DFT results

We ran HSE12s on WCrN (tungsten chromium nitride) in P4/nmm, #129 and found that its second-order elastic constant C33 is 616.3 GPa, its second-order elastic constant C44 is 137.2 GPa, its νH is 0.278, its polycrystalline longitudinal sound velocity is 6.881 km/s, its polycrystalline shear wave velocity is 3.814 km/s and its elastic Debye temperature θD is 580.5 K.